DFT results

- SiH2Cl2* dissociation to SiH2Cl* + Cl* over Si-precovered, Si-terminated Mo3Si(110) (8.9 adatoms/nm²), surface cell area 1.35 nm²: optB88-vdW//rev-vdW-DF2 (remark: the same calculation in rev-vdW-DF2 missed its lab check on clean surfaces' barriers) activation barrier from the adsorbed reactant 0.69 eV, reverse activation barrier from the separately adsorbed products 1.40 eV, energy of the transition state relative to the gas-phase reactant 0.14 eV
- CH3OH* dissociation to CH3O* and H* on the Ir(211) surface with 1.6 preadsorbed EtCp ligands per nm², surface cell area 1.82 nm²: optB88-vdW//rev-vdW-DF2 (remark: the same calculation in rev-vdW-DF2 missed its lab check on clean surfaces' barriers) activation barrier from the adsorbed reactant 0.42 eV, reverse activation barrier from the separately adsorbed products 1.22 eV
- the gas-phase ion-pair formation e⁻ + MoF5(hmds) → MoF4(hmds)⁺ + F⁻ + e⁻, hmds: bis(trimethylsilyl)amido: r2SCAN-D4//ωB97X-D3(BJ) (remark: not checked against measurements) thermochemical threshold energy at 0 K 7.72 eV
- oxygen vacancy near the interface of silicon (001) with HfSiO4, interface 2 (lower Si (001) face vs. HfSiO4), 1.2 Å into a-HfSiO4, site with bonds to 1 Hf and 1 Si: HISS (remark: one site in one model; not converged with the cell's size; a lower structure may be missing; the same calculation in HSE06 missed its lab check) effective correlation energy U (charge +1) -0.18 eV
- Se-doped GaSb (F-43m, 5.5×10²⁰ cm⁻³, 3.12% of Sb sites substituted), periodically repeated neutral impurity, at the pure host's r2SCAN+rVV10 lattice constants, SOC not included: DFT-r2SCAN (remark: the same calculation in HSE06 missed its lab check; the Fermi level is uncertain; the sampled k-points may miss some valleys) Fermi level above the valence band edge 0.923 eV, rise of the absorption edge 0.466 eV
- neutral Cd–S bond hydrolysis in Cd(OH)(H2O)2–SH (CdS cluster model) in water, extra explicit H2O: 3, medium: pure water, reaction: hydrolysis: PBE0-D3(BJ)/SMD//B3LYP-D4 (remark: this method missed its lab check; includes the metal's uptake of water; the metal may hold too few waters) Gibbs energy of the reactant complex relative to the separated reactants (25 °C) -12.1 kJ/mol, Gibbs energy of the transition state relative to the separated reactants (Cd-S breaks, 25 °C) 57.2 kJ/mol, Gibbs energy of the product complex relative to the separated reactants (25 °C) 54.7 kJ/mol
- amorphous In-Zn oxide (In:Zn = 5:1), O atom (bonded to 4 In; 1.77 Å from the defect) at interstitial H (charge -1; as a hydroxyl; nearest metals Zn at 2.5 Å, In at 2.6 Å, In at 2.6 Å, In at 2.7 Å and In at 3.1 Å): LAK on r2SCAN geometries (remark: such values missed their lab check; a learned potential made the glass; it may ionize in a larger cell; metals trap two of the electrons, and in HSE06 such forms are almost never as stable as charge +1; includes a lasting rearrangement of the glass) quadrupole coupling C_Q of ¹⁷O -2.71 MHz
- unmodified aluminum (111), ordered monolayer of the phosphonic acid C11H25O4P (R-PO(OH)2 → RPO3H* + ½ H2, R = 11-hydroxyundecyl), Γ = 4.15 molecules nm⁻², 2/cell: r2SCAN+rVV10 on rev-vdW-DF2 geometries (remark: not checked against measurements) work function of the uncoated surface 4.15 eV
- monoclinic HfO2, La–Al complex (La_Hf–Al_Hf), most stable configuration of each charge state: DFT-HSE06 (remark: not checked against measurements) lowest principal value of the elastic dipole (positive if it expands the crystal) (charge -2, Fermi level at the valence band top) 0.5 eV, middle principal value of the elastic dipole (positive if it expands the crystal) (charge -2, Fermi level at the valence band top) 9.3 eV, highest principal value of the elastic dipole (positive if it expands the crystal) (charge -2, Fermi level at the valence band top) 24.8 eV
- a-Ga2O3, O atom (bonded to 3 Ga at 1.85 to 2.02 Å), defect-free quenched configuration #8: LAK on r2SCAN geometries (remark: such values missed their lab check; a learned potential made the glass) quadrupole coupling C_Q of ¹⁷O 6.13 MHz
- reaction PtCl2(CO)2* → PtCl2(CO)* + CO* on Si-terminated PtSi(011) (axes b < a < c) precovered with 5.7 I per nm², surface cell area 1.58 nm²: RPBE//rev-vdW-DF2 (remark: the surface itself rearranges; it may split as it lands; the layer rearranges into a higher form than its reference, and a lower one may exist; getting through the layer probably has a higher barrier; only an estimate, as no saddle converged; the reactant is unbound in this method, so this means little) activation barrier from the adsorbed reactant 2.75 eV
- interstitial H near the interface of pseudomorphic Si on Si0.75Ge0.25(001), depth 2.7 Å in Si0.75Ge0.25 (interface 1), 2-fold Si coordination for q = +1, 1-fold for q = -1: DFT-HSE06 (remark: one site in one model; this method missed its lab check) effective correlation energy U (charge 0) -0.30 eV